At the PBEsol on HSE06 geometries level, the complex formed by a substitutional Sr impurity at the Hf site and a substitutional F impurity at the O site ($\mathrm{Sr_{Hf}}$–$\mathrm{F_{O}}$) in m-hafnium oxide (charge 0, spin 1/2, on the O site with 3 Hf at a mean 2.08 Å, about C1 symmetry, nucleus: Sr with 1 F at 2.30 Å and 6 O at 2.31 to 2.47 Å, part of the defect, 2.37 Å from the atom with the most spin) (remark: this charge is never the stable one) shows a net spin on the atom (in its Voronoi cell) of 0.019 electrons.

At the r2SCAN on HSE06 geometries level, the complex formed by a C self-interstitial and a substitutional Sc impurity at the Si site ($\mathrm{C_{i}}$–$\mathrm{Sc_{Si}}$) in 4H-silicon carbide (4H polytype, charge 0, spin 1/2, on the quasi-cubic site of Si, about Cs symmetry, nucleus: Si with 4 C at 1.83 to 1.95 Å, 4.6 Å from the atom with the most spin) shows a net spin on the atom (in its Voronoi cell) of 0.011 electrons.